compound & space group & system & theory & remark & result & experiment \\
\hline
Cu$_2$C$_3$S$_3$ & P$\bar{1}$ & - & r2SCAN meta-GGA & - & theoretical density 3.65 g/cm3; decomposition energy ΔE$_d$ (compound minus competing phases) 177 meV per atom; atomisation energy per atom 4.91 eV/atom; total DOS at the Fermi energy 0.14 per eV per atom & - \\
Ge$_3$SiO$_8$ & C2/m & - & r2SCAN meta-GGA & - & theoretical density 5.81 g/cm3; decomposition energy ΔE$_d$ (compound minus competing phases) 50 meV per atom; atomisation energy per atom 5.32 eV/atom & - \\
(0001)-oriented AuNZr$_{2}$ surface & P6$_{3}$/mmc & - & r2SCAN meta-GGA & - & surface energy γ 1.73 J/m2 & - \\
LuAgV$_2$O$_7$ & C2 & - & HSE06 hybrid DFT & - & volume 14.8 Å³ per atom & - \\
LiZn$_2$AlTe$_4$ & I$\bar{4}$2m & - & G₀W₀@r²SCAN (with r²SCAN's spin-orbit coupling added) & - & computed direct bandgap E$_g$,dir (G0W0 with SOC) 2.75 eV; computed difference between the direct and fundamental band gaps (G0W0+SOC) 0.00 eV & - \\
BiAs$_3$O$_6$ & Pc & - & r2SCAN meta-GGA & - & magnetic moment per atom 0.00 μ_B/atom & - \\
Pd$_3$Au$_7$ & P$\bar{6}$ & - & r2SCAN meta-GGA & - & modulus of rigidity 36 GPa; E 101 GPa & - \\
Th$_3$As$_3$Te & R3c & - & r2SCAN meta-GGA & - & compression modulus 90 GPa & - \\
LiMg2Al2PTe4 & P21 & - & r2SCAN meta-GGA & - & compression modulus 42 GPa & - \\
Hf5Sn7O24 & P2 & - & r²SCAN+rVV10 & - & theoretical density 8.14 g/cm3; decomposition energy ΔE$_d$ (compound minus competing phases) 28 meV per atom; atomisation energy per atom 6.22 eV/atom & - \\
Ti8O15 & C2/m & - & r2SCAN meta-GGA & - & formation energy -3.22 eV/atom & Ti8O15 (P-1): formation enthalpy -7105 kJ/mol, or -3.2017 eV/atom (298 K) \\
Mg$_3$Hg(SO$_4$)$_4$(110) & P$\bar{4}$m2 & - & r2SCAN meta-GGA & - & surface energy γ 0.32 J/m2 & - \\
Ta$_4$Re$_4$C & P4/mmm & - & r2SCAN meta-GGA & - & formation energy -0.40 eV/atom & - \\
Ti2TcFe & P4/mmm & (102) surface & r2SCAN meta-GGA & - & surface energy γ 2.71 J/m2 & - \\
Ra$_2$P$_2$S$_6$ & C2/m & no spin & r²SCAN+rVV10 & - & volume 25.0 Å³ per atom & - \\
BiHf$_8$Zr$_7$O$_{32}$ & Cm & - & r2SCAN meta-GGA & - & formation energy -3.56 eV/atom & - \\
CsRu$_2$Ir$_2$Ga$_2$As$_2$ & P$\bar{4}$m2 & - & r2SCAN meta-GGA & - & magnetic moment per atom 0.00 μ_B/atom & - \\
MgZnAl2As2Te2 & Pmc21 & - & r2SCAN meta-GGA & - & computed band gap 1.92 eV & - \\
Sn6Ge16IrSbO48 & #1 & - & r²SCANh & - & formation energy -1.70 eV/atom & - \\
LiSr$_3$AlAs$_2$Se$_2$ & P2/m & - & r²SCAN+rVV10 & - & formation energy -1.64 eV/atom & - \\
RhVO$_4$ & Cmcm & - & r²SCAN+U & - & modulus of rigidity 56 GPa; E 142 GPa & - \\
Cs7BaPd12S16 & Cm & - & r2SCAN meta-GGA & - & theoretical density 4.98 g/cm3; decomposition energy ΔE$_d$ (compound minus competing phases) 36 meV per atom; atomisation energy per atom 3.78 eV/atom; total DOS at the Fermi energy 0.22 per eV per atom & - \\
Lu$_2$Mg$_3$O$_6$ & C2/m & - & r2SCAN meta-GGA & - & modulus of rigidity 79 GPa; E 196 GPa & - \\
SrCa$_4$O$_5$ & I4/m & - & G0W0 with spin-orbit coupling & - & computed band gap 6.25 eV & - \\
SrFe7Sc15InS32 & R3m & - & r2SCAN meta-GGA & - & volume 21.3 Å³ per atom & - \\
CsIn$_2$Te$_4$ & C2/m & - & r²SCAN+rVV10, with faces that a learned potential relaxed and DFT didn't & - & 5 nm particle formation energy from slabs optimized with a machine learning potential rather than DFT -0.489 eV/atom & - \\
La$_{11}$Cr$_4$ThN$_{20}$ & C2 & - & r2SCAN meta-GGA & - & modulus of rigidity 74 GPa; E 187 GPa & - \\
MnTi$_2$O$_6$(131) & Fddd & on: cation & r²SCAN+U & with the H2O split & cation-site H$_2$O adsorption energy -1.10 eV; adsorption energy difference (H$_2$O minus NH$_3$) at a metal or metalloid cation site 0.40 eV & - \\
TaRu$_7$(10$\bar{1}$0) & P$\bar{6}$m2 & - & r2SCAN meta-GGA & - & surface energy γ 2.81 J/m2 & - \\
pyrite-type AuSb$_2$ & - & - & r2SCAN meta-GGA & - & modulus of rigidity 30 GPa; E 79 GPa & - \\
Pb$_8$Mo$_7$O$_{28}$(AsO$_4$) & P$\bar{4}$ & - & r2SCAN meta-GGA & - & compression modulus 74 GPa & - \\
Zn6In5GaAs6Te6 & Pm & - & r²SCAN+rVV10 & - & E$_b$ (hydrogenic donor) 5.5 meV; a$_B$* of a hydrogen-like donor 104.0 Å; effective static dielectric constant seen by a point charge 12.7 & - \\